With WC, we obtain for intermetallic Y$_6$PdPtAg$_4$ [I4/mmm] (remark: doubtful: it includes the strain energy of another functional's geometry) a mixing energy relative to Y$_3$PdAg$_2$ and Y$_3$PtAg$_2$ in the P4/mmm structure of -2.522 meV/atom.